Computed values

compound, symmetry, system, method, remark, result
Ge(100)-(2×1) surface with one OH and one H per dimer (all OH on the same side of the dimer row), -, "etch step (*Ge)2(*GeH)Ge(OH) + HBr(g) → (*Ge)2(*GeH)GeBr + H2O(g) (HBr replacing OH), at the Ge that loses its 1.80 Å bond, starting from O at 1.80 Å and Ge at 2.44, 2.45, 2.52 Å, 1.28 nm² surface cell", r²SCAN+rVV10, -, zero-point energy correction to the reaction energy from separated reactants to separated products 0.07 eV
HfZrO4 (hafnium zirconate), Pc, "pair made of an Al atom occupying a Zr lattice site and a W atom occupying a Hf lattice site, polar orthorhombic phase, Hf and Zr in alternate (001) planes, charge -2, spin 3/2, about C1 symmetry, nucleus: Al with 6 O at 1.87 to 2.08 Å, part of the defect, 3.62 Å from the atom with the most spin", r²SCAN on HSE06 geometries, the isotropic part lacks core polarization, ²⁷Al isotropic hyperfine coupling constant 12.8 MHz; ²⁷Al anisotropic hyperfine constant b (A∥ = a + 2b) 0.83 MHz
gaseous Zr(OMe)4(NCMe), -, name: (acetonitrile)tetramethoxozirconium, ωB97M-V//ωB97X-D3(BJ), not checked against measurements, IE_v 8.91 eV; adiabatic IP 7.84 eV; anion VDE (rearranged anion structure) 2.57 eV
O vacancy near the interface of SiO2 on Si-strained Si0.5Ge0.5(001), -, "within amorphous SiO2 at 4.2 Å from interface 1, bonded neighbors of site: 2 Si, EF − EV(Si0.5Ge0.5) = 0, vs. molecular O2", HSE06, one site in one model; not checked against measurements, ΔHf (q = 0) 5.36 eV